DFT results

## strontium manganese lead telluride Sr2MnPbTe4 (space group P2/m, no. 10)
DFT-r2SCAN results
density: 5.803 g/cm³
mean distance to the nearest neighbour: 3.154 Å
lattice constant a: 7.908 Å
lattice constant b: 4.570 Å
lattice constant c: 7.954 Å
β of the conventional cell: 109.3 °